ThGeSe [I4/mmm] by DFT (r2SCAN) => mean Bader charge on thorium atoms 1.96 e, mean Bader charge on germanium atoms -0.75 e, mean Bader charge on selenium atoms -1.21 e
Bi2Cu2O2TeSe [P4mm] by DFT (r2SCAN) => Bi 6s PDOS per atom integrated over occupied states 1.8, centre of gravity of the occupied Bi 6s states with respect to the top of the valence band -10.71 eV, Bi 6p PDOS per atom integrated over occupied states 1.6, centre of gravity of the occupied Bi 6p states with respect to the top of the valence band -5.31 eV, Cu 3d PDOS per atom integrated over occupied states 9.8, centre of gravity of the occupied Cu 3d states with respect to the top of the valence band -2.35 eV
RbHgPuS3 [Cmcm] by r2SCAN+rVV10 => shortest Hg–S bond length 2.46 angstrom, shortest Pu–S bond length 2.83 angstrom, shortest Rb–S bond length 3.31 angstrom
W3O8 [Cmmm] by r2SCAN+U => stiffness matrix element C11 488 GPa, stiffness matrix element C12 226 GPa, stiffness matrix element C13 42.4 GPa, stiffness matrix element C22 607 GPa, stiffness matrix element C23 57.2 GPa, stiffness matrix element C33 888 GPa